compound	symmetry	system	method	remark	result	experiment
ordered MgTe0.2Se0.8	Immm, no. 71	-	MACE-MPA-0 (machine-learned potential)	-	G_Hill 37.17 GPa; VRH Young's modulus 91.91 GPa; isotropic Poisson ratio (VRH) 0.236; polycrystalline longitudinal sound velocity 5.022 km/s; polycrystalline transverse sound velocity 2.950 km/s; Debye temperature from elastic constants 347.6 K	-
CoRuAg	I4mm, no. 107	-	PBEsol+SOC	-	total magnetic moment per atom 0.31 Bohr magnetons per atom	-
Zn2YSnN	P4/mmm, no. 123	-	GGA-PBEsol	-	formation enthalpy -0.37 eV per atom	-
Y3InS	Pm-3m, no. 221	-	PET-MAD-S 1.6 (machine-learned potential)	-	mean atomic volume 27.5 Å³ per atom	-
SnPbS2	Pm, no. 6	-	rVV10	-	mean atomic volume 26.4 Å³ per atom	-
Mg2GeO4	Fd-3m	-1.5% uniaxial strain along [001]	vdW-DF2	-	calculated lowest direct bandgap 2.715 eV	Mg2GeO4 (spinel, Fd-3m): optical gap 5.1 eV (film, spectroscopic ellipsometry)
TlHPbF6	P1, no. 1	-	GGA-PBEsol	-	D_calc 5.831 g/cm^3; avg. NN distance rNN 1.826 Å; lattice parameter a 4.397 Å; average Pb-site bond length (6 nearest neighbors) 2.149 Å	-
FeAuF6	R-3, no. 148	in the RuAuF6 lattice	r²SCAN	without LO-TO splitting	top zone-centre optical mode 495 1/cm	-
BiCrO3 (bismuth chromite)	R3c, no. 161	-	vdW-DF-cx	-	total magnetic moment per atom 0.00 Bohr magnetons per atom	BiCrO3 (C2/c): saturation moment per atom 0.01 μB (in a saturating field, approximate weak net moment of antiferromagnet, below 120 K)
Pd3In	Pmm2, no. 25	-	PBEsol+DMFT	-	maximum long-time d-shell magnetic moment in the paramagnetic phase 0.025 μ_B; largest equal-time local magnetic moment of any d shell 0.674 μ_B; m*/m_band 1.046	-
ordered Cs0.25Na0.25K0.5I	P2/m, no. 10	-	HSE	-	calculated lowest direct bandgap 4.519 eV	-
Al4P3Sb	Pmm2	-	rSCAN	doubtful: it includes the strain energy of another functional's geometry	formation enthalpy -0.61 eV per atom	-